{"compound": "bare m-HfO2(001) + 8.5 HCl(ads)/nm² in a rearranged geometry", "system": "A = 1.05 nm² per surface cell", "method": "HSE06//r2SCAN+rVV10", "remark": "a rebuilt layer, which a real surface needn't reach", "shift of the vacuum level from the unmodified surface, relative to the potential deep in the slab [eV]": 1.09}